* SrGe3Si4 in R-3m, gap: HSE06: r²SCAN, with independent particles thickness giving an optical density (OD) of 3 at a wavelength of 193 nm 44 nm, film refractive index at 193 nm 0.99, imaginary refractive index k of the film at 193 nm 2.55
* MoO3 in R3c, gap: HSE06: r²SCAN+U with the gap of HSE06, with independent particles thickness giving an optical density (OD) of 3 at a wavelength of 193 nm 53 nm, film refractive index at 193 nm 1.40, imaginary refractive index k of the film at 193 nm 2.06